Simulation summary

Within revTPSS, Y<sub>6</sub>ScInN<sub>8</sub> (P2/m, No. 10) is found to have an E<sub>f</sub> of -1.6 eV atom⁻¹. MgCdHg2Te4 (I-4m2) was studied in PBEsol, where its E<sub>f</sub> equals -0.3 eV atom⁻¹. Nb2WReS8 (Pmm2) was studied in rVV10, where its E<sub>f</sub> equals -0.9 eV atom⁻¹. Cu2CdSnSTe3 (Cm) was studied in MACE-MPA-0 (machine-learned potential), where its E<sub>f</sub> equals -0.3 eV atom⁻¹. A15 Mo<sub>3</sub>Pt was studied in r²SCAN+rVV10, where its E<sub>f</sub> equals -0.1 eV atom⁻¹. Within MACE-MPA-0 (machine-learned potential), USn (P63/mmc) is found to have an E<sub>f</sub> of 0.3 eV atom⁻¹. Within PBEsol, La<sub>8</sub>Pd<sub>2</sub>Ag (C2/m, No. 12) is found to have an E<sub>f</sub> of -0.3 eV atom⁻¹. MoNi<sub>2</sub> (P6/mmm, No. 191) was studied in r2SCAN, where its E<sub>f</sub> equals 0.0 eV atom⁻¹. InMoN<sub>2</sub> (Pmm2, No. 25) was studied in RPA@r²SCAN, where its E<sub>f</sub> equals 0.3 eV atom⁻¹. Within PET-OMat-S (machine-learned potential), La<sub>4</sub>Au<sub>3</sub>Ga (Pmm2, No. 25) is found to have an E<sub>f</sub> of -0.8 eV atom⁻¹. Within PBEsol+D3, Pb<sub>2</sub>Hg<sub>2</sub>S<sub>3</sub>Se (R3m, No. 160) (remark: doubtful: it includes the strain energy of another functional's geometry) is found to have an E<sub>f</sub> of -0.5 eV atom⁻¹. Within MACE-MPA-0+D3(BJ) (machine-learned potential), tetracyanoethylene (C<sub>6</sub>N<sub>4</sub>) (Pm-3m, No. 221) is found to have an E<sub>f</sub> of 0.3 eV atom⁻¹. VCrB2 (Amm2) was studied in PET-OMat-S (machine-learned potential), where its E<sub>f</sub> equals -0.7 eV atom⁻¹. Within vdW-DF-C09, RuPtCu2Al2 intermetallic (Fmm2) (remark: doubtful: it includes the strain energy of another functional's geometry) is found to have an E<sub>f</sub> of -0.1 eV atom⁻¹. Within r2SCAN, LaPdSn<sub>2</sub> (Cmcm, No. 63) is found to have an E<sub>f</sub> of -0.9 eV atom⁻¹. Ti<sub>2</sub>Ta<sub>2</sub>Ru<sub>2</sub>Co<sub>3</sub>Ni<sub>3</sub> (P1, No. 1) was studied in HSE06 (remark: doubtful: it includes the strain energy of another functional's geometry), where its E<sub>f</sub> equals 0.0 eV atom⁻¹.